DFT results

## Ca2Ag3 [Cmce]
r2SCAN meta-GGA results
reflectance (λ = 450 nm): 71 %
reflectance (λ = 550 nm): 77 %
reflectance (λ = 633 nm): 78 %
reflectance (λ = 650 nm): 78 %

## Mg6PtSn2 [Immm]
r2SCAN meta-GGA results
reflectance (λ = 450 nm): 50 %
reflectance (λ = 550 nm): 40 %
reflectance (λ = 633 nm): 50 %
reflectance (λ = 650 nm): 53 %